crystal, system, method, remark, "transition-state destabilisation relative to the clean surface, both energies referenced to the gas (positive = less stable) [eV]"
dissociation of adsorbed SiHCl3 into adsorbed SiHCl2 and Cl on the Si-terminated (111) surface of C54-phase TiSi2 with 8.8 preadsorbed Si atoms per nm², 1.36 nm² cell, optB88-vdW//rev-vdW-DF2, the same calculation in rev-vdW-DF2 missed its lab check on clean surfaces' barriers; it binds differently on the clean surface, 0.21
"TaSi2(10-12) surface reaction Si2H6* → SiH3SiH2* + H* (Si-terminated slab, 11.8 at./nm² of preadsorbed Si)", 1.53 nm² cell, RPBE//rev-vdW-DF2, it binds differently on the clean surface; the clean surface's value is doubtful, 1.29
the reaction TiCpCl3* → TiCl3* + (Cp)* on Al-terminated Al3Ti(110) precovered with 5.0 C2H5 per nm², 1.4 nm² cell, optB88-vdW//rev-vdW-DF2, "the same calculation in rev-vdW-DF2 missed its lab check on clean surfaces' barriers; the program warned about an electronic state; the layer rearranges into a higher form than its reference, and a lower one may exist; a lower path, on which other bonds change too, may exist; it binds differently on the clean surface; the clean surface's value is doubtful", 3.43
reaction Ru(C6H6)(chd)* → Ru(chd)* + C6H6* on Al-terminated RuAl(100) precovered with 1.2 chd per nm², "1.61 nm² cell, chd: 1,3-cyclohexadiene", optB88-vdW//rev-vdW-DF2, the same calculation in rev-vdW-DF2 missed its lab check on clean surfaces' barriers; DFT didn't follow the whole path; the clean surface's value is doubtful; it binds differently on the clean surface, -0.46
bond-breaking step Rh(CH2CHCH2)3* → Rh(CH2CHCH2)2(CH2CHCH)* + hydrogen adatom on rhodium (111) with a preadsorbed CH2CHCH2 density of 1.9 nm⁻², 1.57 nm² cell, r2SCAN+rVV10//rev-vdW-DF2, "the same calculation in rev-vdW-DF2 missed its lab check on clean surfaces' barriers; the barrier may be far too high, as the path may not begin at the reactant's lowest pose; the clean surface was searched harder than the layer; the slab's lower magnetic state isn't used", 0.19
oxygen-assisted abstraction Ir(CH2CHCH2)(CO)3* + O* → Ir(CO)3* + CH2CH(CH2)O* on Ir(211) precovered with 7.7 O per nm², 1.82 nm² cell, r2SCAN+rVV10//rev-vdW-DF2, the same calculation in rev-vdW-DF2 missed its lab check on clean surfaces' barriers; the clean surface was searched harder than the layer; an earlier saddle may be higher; the clean surface's cell may differ in width; the clean surface's value is doubtful, 2.87
elementary step N2O* → N2* + O* on the Ru(0001) surface precovered by 3.1 Me-amd nm⁻², "1.59 nm² cell, Me-amd: N,N'-dimethylacetamidinate", RPBE//rev-vdW-DF2, the saddle has no imaginary mode on a rigid slab; the saddle is mainly another motion than the bond's breaking; the clean surface's cell may differ in width, 0.57
"TaF* → Ta* + F* on Al3Ta(110), Al termination, C precoverage 9.3 nm⁻²", 1.4 nm² cell, RPBE//rev-vdW-DF2, "the layer has a lower arrangement that the search missed; the barrier may be too high, as the path starts above the reactants' lowest state; the saddle has no imaginary mode on a rigid slab; the surface itself rearranges; counts from the reactant's rearranged layer; the top may be too high, as its layer is in a higher form than the reactant's; the search may have missed a lower arrangement of the layer; may include a further rebuilding of the surface; the barrier may be too low, as DFT didn't follow the whole path", -1.62
reaction CHC* → CH* + C* on Ru/Si-terminated CsCl-type RuSi(110) precovered with 14.4 Si per nm², 0.97 nm² cell, optB88-vdW//rev-vdW-DF2, the same calculation in rev-vdW-DF2 missed its lab check on clean surfaces' barriers; the surface itself rearranges, -0.02
the reaction SiH3Cl* → SiH2Cl* + H* on Si-terminated CoSi2(111) precovered with 3.4 (EtCp) per nm², 1.49 nm² cell, r2SCAN+rVV10//rev-vdW-DF2, the same calculation in rev-vdW-DF2 missed its lab check on clean surfaces' barriers; the layer has a lower arrangement that the search missed; the clean surface's cell may differ in width; DFT didn't follow the whole path; the clean surface's value is doubtful; it binds differently on the clean surface, 0.92
surface reaction SiH3CH3_ad → SiH2CH3_ad + H_ad on Si-terminated MoSi2(112) (tetragonal phase) in the presence of 12.1 coadsorbed O per nm², 1.24 nm² cell, RPBE//rev-vdW-DF2, the layer has a lower arrangement that the search missed; the surface itself rearranges; may include a further rebuilding of the surface; it binds differently on the clean surface, 0.80
reaction RhCl3* → RhCl2* + Cl* on Si-terminated MnP-type RhSi(011) (axes b < a < c) precovered with 12.6 Si per nm², 1.58 nm² cell, RPBE//rev-vdW-DF2, "the surface itself rearranges; the layer rearranges into a higher form than its reference, and a lower one may exist; the search may have missed a lower arrangement of the layer; only an estimate, as no saddle converged; the clean surface's value is doubtful", -1.14